DFT results

Q: What does PBEsol on HSE06 geometries give for As on Ga's site next to a vacancy of Ga in zinc-blende GaAs (space group F-43m) (charge 0, spin 1/2, about C1 symmetry, nucleus: As with 3 Ga at 2.43 to 2.46 Å, with the most spin) (remark: probably depends on the cell's size; the isotropic part lacks core polarization; in a test radical the isotropic part was over 25% off the all-electron value)?
A: The ⁷⁵As isotropic hfcc is 255 MHz and the ⁷⁵As dipolar hyperfine coupling A_dip (A∥ = A_iso + 2A_dip) is 99.5 MHz.

Task: estimate the HSE06 result for As on N's site next to Ca on Ga's site in wurtzite GaN (space group P63mc) (charge 0, spin 1/2, about C3v symmetry, nucleus: As with 3 Ga at 2.28 Å and 1 Ca at 2.63 Å, part of the defect and with the most spin) (remark: the isotropic part lacks core polarization; in a test radical the isotropic part was over 25% off the all-electron value).
Answer: ⁷⁵As isotropic hfcc -0.48 MHz and ⁷⁵As dipolar hyperfine coupling A_dip (A∥ = A_iso + 2A_dip) 235 MHz